First-principles data

W4Re2CN [P-6m2]
functional: r2SCAN
V/N: 12.9 Å³/atom

Bi3NbO7 [P2_1]
functional: HSE06
ε_∞: 5.44
lowest optical phonon frequency ω_opt(Γ): 51 cm-1
highest Γ-point phonon frequency including LO–TO splitting: 862 cm-1

Na2Li2SrBi2 [R-3m]
functional: HSE06+D3
magnetic moment per atom: 0.00 μ_B/atom

PtSnS3 [Pnma]
functional: r²SCAN+rVV10
magnetic moment per atom: 0.00 μ_B/atom

(100)-oriented Ag2Be9S10 surface [P-4m2]
functional: r2SCAN
remark: may be polar
specific surface energy: 0.69 J m⁻²

monoclinic strontium chromate, temperature: 300
functional: Boltzmann equation in the hybrid HSE06
average lattice thermal conductivity at 300 K from the Boltzmann transport equation (HSE06): 1.14 W/m·K
smallest principal value of the HSE06 BTE lattice thermal conductivity tensor at 300 K: 0.98 W/m·K
lattice thermal conductivity anisotropy ratio κ_max/κ_min at 300 K (BTE, HSE06): 1.28
HSE06 average phonon linewidth-to-frequency ratio at 300 K: 4.7 %
off-diagonal share of the lattice thermal conductivity at 300 K in an HSE06 BTE calculation: 34.93 %

Mg2ZnO3 [Immm]
functional: r2SCAN
calculated density: 4.75 g cm⁻³
energy relative to the most stable decomposition products: 30 meV atom⁻¹
cohesive energy: 4.73 eV atom⁻¹

Zn2TiSnN4 [Pmn2_1]
functional: r²SCAN+rVV10
V/N: 12.6 Å³/atom

Y4NiN3 [Cmcm]
functional: r2SCAN
calculated electronic band gap: 0.00 eV

V2MoN3 [P-6m2], (20-23) surface
functional: r2SCAN
specific surface energy: 2.71 J m⁻²

LiNiSi [Pnma]
functional: r2SCAN
magnetic moment per atom: 0.00 μ_B/atom

Bi2Se2S [Pnma]
functional: perturbation theory (r²SCAN)
electronic dielectric constant supplied to AMSET: 14.2

PdCu3Al8 [Pm-3m], (221) surface
functional: r2SCAN
specific surface energy: 1.48 J m⁻²

1T-zirconium diselenide
functional: r²SCAN+rVV10
formation enthalpy: -1.57 eV atom⁻¹

Bi2FeGaO6 [P1]
functional: r²SCAN+U
piezoelectric coefficient e_33 along the direction of its maximum: 3.70 C/m2
d_33,max: 55.2 pC/N
highest piezoelectric charge constant in shear: 118.5 pC/N
hydrostatic piezoelectric charge coefficient: 19.2 pC/N
largest thin-film transverse piezoelectric coefficient e31,f: 3.75 C/m2

MoB2S4 [P-6m2]
functional: r²SCAN+rVV10
calculated density: 3.73 g cm⁻³
energy relative to the most stable decomposition products: 23 meV atom⁻¹
cohesive energy: 5.10 eV atom⁻¹